Calculated properties

## bare Ru(0001) versus amorphous SiO2 with 4.1 OH per nm², initial uptake of tricarbonyl(trimethylenemethane)ruthenium after the inhibitor 1,3-dimethylimidazol-2-ylidene (100 Pa; a layer with a one-molecule gap in each cell wherever it stays, which leaves SiO2 with none), precursor at 10 Pa
transition-state theory on rev-vdW-DF2//r²SCAN+rVV10 (no better than guessing on published processes) results
remark: this method missed its lab check on sticking probabilities; first steps on ideal surfaces, not a film's selectivity; one patch of a glass that a learned potential made; the limits are for a further step that takes 1 s or no time; the reference surface relaxed to a lower form; the slab has a lower form; this approach missed its lab check on selectivity; uptake on Ru(0001) is rough; uptake on SiO2 may be too high
lower limit of log10 of the uptake rate on Ru(0001) over that on SiO2 (250 °C): -0.4
lower limit of log10 of the uptake rate on Ru(0001) over that on SiO2 (350 °C): -0.3
upper limit of log10 of the uptake rate on Ru(0001) over that on SiO2 (250 °C): 1.9
upper limit of log10 of the uptake rate on Ru(0001) over that on SiO2 (350 °C): 3.7